oxygen vacancy with incorporated hydrogen near the interface between amorphous SiO$_2$ and the amorphous InGaZnO$_4$ beneath it, depth in a-InGaZnO$_4$ = 0.8 Å, relative to interface 1
functional: HISS
remark: one site in one model; a lower structure may be missing; the passivant doesn't stay bonded at the defect; not checked against measurements
H binding energy with E$_F$ at the conduction band edge of a-InGaZnO$_4$ (free-atom reference, positive = bound): 3.10 eV